Computed values

the ScHfAg (001) surface in Pnma, orthorhombic (slab thickness = 6.0 Å) was studied in r2SCAN+SOC, where its N(E) within ~0.2 eV of E<sub>F</sub> equals 1.905 states/eV per atom.

Within MS1, the Sc<sub>4</sub>CNO<sub>2</sub> (100) surface in I4/mmm, tetragonal (slab thickness = 6.7 Å) is found to have a N(E) within ~0.2 eV of E<sub>F</sub> of 0.206 states/eV per atom.

Within HSE12, a (001)-oriented slab of Pd<sub>4</sub>Au<sub>5</sub> (t<sub>film</sub> ≈ 12 Å, surface ∥ parent {100}_cubic, outermost Au → Ag) is found to have a N(E) within ~0.2 eV of E<sub>F</sub> of 0.256 states/eV per atom.

the TaNb<sub>2</sub>W<sub>8</sub> (001) surface in C2/m, monoclinic (slab thickness = 6.9 Å) was studied in r2SCAN+SOC, where its N(E) within ~0.2 eV of E<sub>F</sub> equals 0.831 states/eV per atom.

Within r2SCAN+SOC, the Y<sub>2</sub>ZrP<sub>3</sub> (100) surface in I4/mmm, tetragonal (slab thickness = 7.7 Å) is found to have a N(E) within ~0.2 eV of E<sub>F</sub> of 0.305 states/eV per atom.

the SrPdAgSi<sub>2</sub> (100) surface in I-4m2, tetragonal (slab thickness = 4.3 Å) was studied in HSE, where its N(E) within ~0.2 eV of E<sub>F</sub> equals 0.363 states/eV per atom.

The (11-20) surface of LaYBiTe in R3m (9.0 Å film) was studied in SCAN+rVV10, where its N(E) within ~0.2 eV of E<sub>F</sub> equals 0.575 states/eV per atom.

Within GGA-PBEsol, the CaMg<sub>5</sub>Ag<sub>2</sub> (010) surface in Immm, orthorhombic (slab thickness = 8.7 Å) (remark: doubtful) is found to have a N(E) within ~0.2 eV of E<sub>F</sub> of 0.599 states/eV per atom.

Within r2SCAN+rVV10, Ca<sub>2</sub>Au<sub>6</sub>Sb in P-3m1, trigonal is found to have a N(E) within ~0.2 eV of E<sub>F</sub> of 0.288 states/eV per atom.

Within LDA, the Ni<sub>3</sub>CuAl<sub>2</sub> (100) surface in Cmmm, orthorhombic (slab thickness = 3.5 Å) is found to have a N(E) within ~0.2 eV of E<sub>F</sub> of 0.740 states/eV per atom.

the Pd<sub>3</sub>AuBi<sub>6</sub>Sb<sub>2</sub> (0001) surface in R-3, rhombohedral (slab thickness = 11.9 Å) was studied in r2SCAN+SOC, where its N(E) within ~0.2 eV of E<sub>F</sub> equals 0.470 states/eV per atom.

Within LDA, a (10-11)-oriented slab of Ti<sub>4</sub>Mo<sub>3</sub> (t<sub>film</sub> ≈ 11 Å, surface ∥ parent {433}_cubic, outermost Ti → Ta) is found to have a N(E) within ~0.2 eV of E<sub>F</sub> of 1.509 states/eV per atom.

Within HISS, the Sr<sub>6</sub>Pt<sub>2</sub>Au (11-20) surface in P-31m, trigonal (slab thickness = 3.7 Å) is found to have a N(E) within ~0.2 eV of E<sub>F</sub> of 0.543 states/eV per atom.

Within HSE, In<sub>3</sub>BiTe<sub>4</sub> in I4/mmm, tetragonal is found to have a N(E) within ~0.2 eV of E<sub>F</sub> of 0.460 states/eV per atom.

The (110) surface of Sr2MgZn in Fm-3m (11.2 Å film) was studied in GGA-PBEsol, where its N(E) within ~0.2 eV of E<sub>F</sub> equals 0.934 states/eV per atom.

Within LDA, the (001) surface of Te in Pm-3m (6.5 Å film) (remark: doubtful) is found to have a N(E) within ~0.2 eV of E<sub>F</sub> of 0.700 states/eV per atom.

the NiAgSe<sub>3</sub> (010) surface in C2/m, monoclinic (slab thickness = 17.3 Å) was studied in BEEF-vdW, where its N(E) within ~0.2 eV of E<sub>F</sub> equals 0.609 states/eV per atom.

Within GGA-PBEsol, Mg<sub>3</sub>CuAl<sub>3</sub>Ge<sub>2</sub> in P-62m, hexagonal is found to have a N(E) within ~0.2 eV of E<sub>F</sub> of 0.313 states/eV per atom, a Hill-averaged shear modulus G<sub>H</sub> of 43.56 GPa, an E<sub>Hill</sub> of 109.3 GPa, a C<sub>11</sub> of 140.3 GPa, a C<sub>12</sub> of 49.81 GPa and a C<sub>13</sub> of 36.78 GPa.

the ZrRhAs (010) surface in Pnma, orthorhombic (slab thickness = 5.9 Å) was studied in r2SCAN+D3(BJ)+SOC, where its N(E) within ~0.2 eV of E<sub>F</sub> equals 0.555 states/eV per atom.

The (11-20) surface of Rh2Co3Ni in P3m1 (7.7 Å film) was studied in r²SCAN, where its N(E) within ~0.2 eV of E<sub>F</sub> equals 1.002 states/eV per atom, its DOS spin polarization near E<sub>F</sub> equals -37.52 % and its largest atomic spin magnetic moment equals 2.167 μ_B.

the Ti<sub>3</sub>GaN (100) surface in P4/mbm, tetragonal (slab thickness = 11.3 Å) was studied in r²SCAN, where its N(E) within ~0.2 eV of E<sub>F</sub> equals 0.910 states/eV per atom.

the Ti<sub>2</sub>CuH<sub>2</sub> (100) surface in I4/mmm, tetragonal (slab thickness = 4.7 Å) was studied in optB88-vdW, where its N(E) within ~0.2 eV of E<sub>F</sub> equals 0.867 states/eV per atom.

the SrLa<sub>2</sub> (10-10) surface in P-3m1, trigonal (slab thickness = 13.1 Å) was studied in r²SCAN, where its N(E) within ~0.2 eV of E<sub>F</sub> equals 1.623 states/eV per atom.

The (110) surface of ScHfCu in I4mm (6.7 Å film) was studied in GGA-PBEsol, where its N(E) within ~0.2 eV of E<sub>F</sub> equals 1.184 states/eV per atom.

The (100) surface of Ru2Rh3Pt4 in C2/m (21.8 Å film) was studied in optB88-vdW, where its N(E) within ~0.2 eV of E<sub>F</sub> equals 1.408 states/eV per atom.

Within r²SCAN, the (110) surface of Y3NbRu4 in P4/mmm (9.3 Å film) is found to have a N(E) within ~0.2 eV of E<sub>F</sub> of 0.778 states/eV per atom.

the InSn<sub>2</sub> (001) surface in I4/mmm, tetragonal (slab thickness = 7.4 Å) was studied in r2SCAN+rVV10+SOC (remark: doubtful), where its N(E) within ~0.2 eV of E<sub>F</sub> equals 0.674 states/eV per atom.

Within GGA-PBEsol, the InGa<sub>2</sub>Te<sub>4</sub> (101) surface in I-42m, tetragonal (slab thickness = 16.3 Å) is found to have a N(E) within ~0.2 eV of E<sub>F</sub> of 0.457 states/eV per atom.

Within MS-PBEl, the (010) surface of Ga3NAsSb in Imm2 (7.8 Å film) (remark: doubtful: the k-mesh, or the interpolation on it, may be too coarse) is found to have a N(E) within ~0.2 eV of E<sub>F</sub> of 0.152 states/eV per atom.

Pd<sub>3</sub>Cu<sub>2</sub> in P4/mmm, tetragonal was studied in SG4, where its N(E) within ~0.2 eV of E<sub>F</sub> equals 1.077 states/eV per atom.

the MgLa<sub>2</sub>Zn (110) surface in P4/mmm, tetragonal (slab thickness = 10.7 Å) was studied in r2SCAN+SOC, where its N(E) within ~0.2 eV of E<sub>F</sub> equals 0.864 states/eV per atom.

the CrIr<sub>3</sub> (311) surface in Pm-3m, cubic (slab thickness = 6.8 Å) was studied in rMS-RPBEl, where its N(E) within ~0.2 eV of E<sub>F</sub> equals 1.016 states/eV per atom, its DOS spin polarization near E<sub>F</sub> equals 22.31 % and its largest atomic spin magnetic moment equals 3.152 μ_B.